formula & space group & method & remark & calculated smallest direct band-gap energy Eg,dir [eV] \\
\hline
Er₂ZrS₅ & Pnma & HSE06 & 4f levels left out & 2.07 \\
Ag₂Ir₃O₈ & C2/m & HSE06 & - & 0.75 \\